bare wurtzite ZnO(10-10), surface Zn atom (bonded to 3 O, and to Cl of the adsorbate; 0.1 Å above the adsorbate-free surface's top heavy atom) beside reacted SiMe3Cl (split into C3H9Si (on O) and Cl (on Zn)), coverage 0.75 per nm² | r2SCAN ΔSCF on r2SCAN+rVV10 geometries (remark: its lab check passed, but had no case like this; other products may be lower) | Zn 2p3/2 CLS relative to the substrate component: 1.03 eV | Zn 2p3/2 BE shift from the substrate line (initial-state part only): 0.88 eV | final-state (screening) contribution to the Zn 2p3/2 binding energy shift from the substrate line: 0.15 eV
vacant As site near the interface of Al₂O₃ with As-terminated GaAs(001), 0.7 Å into the GaAs from interface 1, the upper As-terminated (001) face of GaAs against Al2O3, at a site bonded to 2 Al + 2 Ga | hybrid DFT (HSE06) (remark: one site in one model; the defect moves or rebonds away from this site; this method missed its lab check) | Fermi contact coupling of 69Ga at the atom carrying the most spin, charge state 0: 6.3 MHz
GaN (gallium nitride), B-Mn pair (BGa–MnGa), charge 0, C1 symmetry, local vibrational mode: the 4th highest of 9, mostly of atoms other than the defect's B, in a phonon gap | DFT (r2SCAN) (remark: its lab check passed, but had no case like this) | harmonic wavenumber: 511 cm-1 | harmonic vibrational frequency with the defect's ¹¹B replaced by ¹⁰B: 512 cm-1
reaction Rh(acac)(CO)2* → Rh(CH3C(O)CHC(CH2)O)(CO)2* + H* on Rh(100), acac: acetylacetonate | harmonic transition-state theory on r2SCAN+rVV10//rev-vdW-DF2 (remark: the same calculation in rev-vdW-DF2 missed its lab check on barriers) | 200 °C forward rate constant, log10(k/s⁻¹): 9.1 | 300 °C forward rate constant, log10(k/s⁻¹): 9.9 | 400 °C forward rate constant, log10(k/s⁻¹): 10.4 | log10(k_rev/s⁻¹) at 300 °C, per site at unit coverages: 6.5 | log10 of the reaction probability per gas-surface collision at 300 °C: 0.0
amorphous In₂O₃, In atom (with a share of the trapped electrons; neighbours O at 2.05, 2.13 and 2.23 Å; nearest metal In at 3.00 Å; 4.37 Å from the defect) at interstitial H (charge -1; as a hydroxyl; nearest metals In at 2.3 Å, In at 2.6 Å, In at 2.7 Å, In at 2.9 Å and In at 3.0 Å) | LAK on r2SCAN geometries (remark: such values missed their lab check, which had only other elements; a learned potential made the glass; metals trap two of the electrons, and in HSE06 such forms are almost never as stable as charge +1; includes a lasting rearrangement of the glass) | indium-115 quadrupolar coupling C_Q: -300 MHz | electric field gradient asymmetry parameter: 0.51
amorphous InGaZnO4 of low density (5.24 g/cm³), In atom (with a share of the trapped electrons; neighbours O at 2.11, 2.21, 2.27 and 2.59 Å; H at 2.08 Å; nearest metal In at 2.84 Å; 1.55 Å from the defect) at an O vacancy holding one H (charge -1; as H on metal; the missing O was bonded to 2 In and 1 Zn; nearest metals In at 1.5 Å, In at 1.8 Å, Zn at 2.1 Å, Ga at 3.3 Å and Zn at 3.5 Å) | HSE06 on r2SCAN geometries (remark: such values missed their lab check, which had only other elements; a learned potential made the glass; it may ionize in a larger cell; metals trap two of the electrons, and in HSE06 such forms are almost never as stable as charge +1) | indium-115 quadrupolar coupling C_Q: 215 MHz | electric field gradient asymmetry parameter: 0.19
amorphous Ga-Zn-O with Ga:Zn = 5:1, 14 O atoms (those within 4 Å of the defect) at an O vacancy with one H 2.2 Å away (charge -1; as H on metal; the missing O was bonded to 2 Ga and 1 Zn; the metals nearest to the vacant site are Ga at 1.4 Å, Ga at 1.6 Å, Zn at 2.4 Å, Ga at 2.7 Å and Zn at 3.1 Å) | DFT (r2SCAN) (remark: not checked against measurements; a learned potential made the glass; metals trap two of the electrons; without the cell's charged background, about 0.2 eV higher per unit of positive charge) | mean initial-state ΔEB(O 1s) relative to the same atoms with no defect: -0.15 eV
4H-CSi, Be-Sc pair (BeSi–ScSi), in its lowest form at each charge | DFT (r2SCAN) (remark: not checked against measurements) | lowest principal value of the force dipole tensor at defect charge q = 0 (positive when it dilates the crystal): -3.2 eV | intermediate eigenvalue of the elastic dipole tensor in charge state 0 (positive for lattice expansion): 11.5 eV | highest principal component of the elastic dipole tensor, P_max (charge state 0, positive for expansion of the host): 20.3 eV
α-Al₂O₃ in R3̄c, N-Cu pair (N_O–Cuᵢ), charge +1, spin 1/2, about C1 symmetry, nucleus: Cu with 1 N at 1.90 Å, 5 O at 1.96 to 2.05 Å and 2 Al at 2.22 to 2.25 Å, part of the defect and with the most spin | PBEsol on HSE06 geometries | spin density integrated over the atom's Voronoi cell: 0.500 electrons
HfB2 in P6/mmm, Zn on B's site, rich limits set by the pure elements or spontaneous vacancies, ignoring other compounds | optB86b-vdW on r2SCAN geometries (remark: not checked against measurements; may not be converged with the cell's size) | Zn impurity formation energy in the Hf-rich limit, referenced to bulk Zn: 1.57 eV | Zn impurity formation energy in the B-rich limit, referenced to bulk Zn: 3.13 eV
amorphous In-Zn oxide (In:Zn = 1:5), O atom (bonded to 4 Zn; 3.29 Å from the defect) at an O vacancy (charge +2; the missing O was bonded to 1 In and 2 Zn; nearest metals In at 2.1 Å, Zn at 2.3 Å, Zn at 2.4 Å, Zn at 3.1 Å and Zn at 3.1 Å) | LAK on r2SCAN geometries (remark: such values missed their lab check; a learned potential made the glass) | C_Q(¹⁷O): 3.99 MHz
bilayer of GaSe-type GaInTe2 (Te-Ga-In-Te from the bottom) in AbbA BccB stacking, sites lettered from the bottom, anions in capitals | rev-vdW-DF2 (remark: not checked against measurements) | dipole potential step (upper vacuum relative to lower vacuum): -225.2 mV | interlayer shear frequency ωS in the rigid-layer model: 12.8 cm-1 | out-of-plane rigid-layer mode frequency: 20.6 cm-1
quartz (O₂Si) in P3₂21, Hf-Cu pair (Hf_Si–Cuᵢ), charge +1, atom: Hf with 4 O at 1.90 to 1.98 Å, part of the defect | HSE06 ΔSCF on r2SCAN geometries (remark: such values missed their lab check, which had only other elements; the frozen core may make Hf's shifts 10 to 20% too large) | Hf 4f BE shift referenced to the hafnium-on-silicon defect with charge 0: 1.19 eV
Cu in Fm3̄m, cleavage fracture on a (100) plane decorated with Ir_Cu substitutional defects, 3.92 Ir per nm² or 1 per 4 primitive cells of the plane, neutral cell, cut between atomic planes 1.79 Å apart | DFT (r2SCAN) | traction at a rigid opening displacement of 0.25 Å: 20.6 GPa | traction at a rigid opening displacement of 0.45 Å: 26.2 GPa | traction at a rigid opening displacement of 0.56 Å: 26.8 GPa | traction at a rigid opening displacement of 0.65 Å: 26.4 GPa | traction at a rigid opening displacement of 0.9 Å: 22.7 GPa | traction at a rigid opening displacement of 1.4 Å: 13.8 GPa
AlN (aluminum nitride), Be-Y pair (BeAl–YAl), charge 0, spin 1/2, about C1 symmetry, nucleus: N with 1 Be at 1.83 Å, 2 Al at 1.92 to 1.94 Å and 1 Y at 2.19 Å, with the most spin | PBEsol on HSE06 geometries | isotropic ¹⁴N hfcc: 25.1 MHz | dipolar hyperfine coupling T of ¹⁴N (A∥ = A_iso + 2T): 24.9 MHz | ¹⁴N quadrupole coupling constant e²qQ/h: 3.38 MHz | spin density integrated over the atom's Voronoi cell: 0.530 electrons
ferroelectric orthorhombic O₂Zr, Fe in an interstitial position (Feᵢ), with the pure elements as reservoirs | hybrid DFT (HSE06) (remark: a lower state may be missing; a hybrid suits this metal reservoir poorly; not checked against measurements) | formation energy at the VBM for charge state 0: 4.10 eV | formation energy at the VBM for charge state -1: 8.70 eV | formation energy at the VBM for charge state -2: 13.81 eV